DFT results

4H-silicon carbide, substitutional vanadium on the Si site paired with a native C interstitial, 4H polytype, charge +3, on the Si site with 4 C at 1.88 to 1.89 Å, atom: V with 5 C at 1.85 to 2.10 Å and 3 Si at 2.45 to 2.55 Å, part of the defect / r²SCAN ΔSCF (remark: such values missed their lab check, which had only other elements; less sure, as charge may have moved towards the hole) / 2p binding-energy shift of V with respect to vanadium (V) on a Si site, q = +1 -0.05 eV / screening (final-state) component of the V 2p binding-energy shift vs. vanadium (V) substituting on the Si site, charge +1 -0.01 eV